Calculated properties

(111) face of bare copper, ordered monolayer of the carboxylic acid C3H6O2 (R-COOH → RCOO* + ½ H2, R = ethyl)
functional: r2SCAN+rVV10 on rev-vdW-DF2 geometries
remark: not checked against measurements; a small difference, which magnifies errors
differential reaction energy per molecule from 3.64 to 4.55 molecules/nm² (negative = favorable): -1.1 eV
differential reaction energy per molecule from 4.55 to 5.21 molecules/nm² (negative = favorable): -0.8 eV